Computed values

Q: What does DFT-r2SCAN give for a Zn atom (bonded to 4 O; 3.53 Å from the defect) at an O vacancy (charge +2; the missing O was bonded to 1 In and 3 Zn; nearest metals Zn at 2.0 Å, Zn at 2.2 Å, Zn at 2.5 Å, In at 2.6 Å and Zn at 3.4 Å) in amorphous In-Zn mixed oxide with a molar In-to-Zn ratio of 1:1 (remark: such values missed their lab check; a learned potential made the glass)?
A: The quadrupole coupling C_Q of ⁶⁷Zn is 17.7 MHz and the field-gradient asymmetry η is 0.64.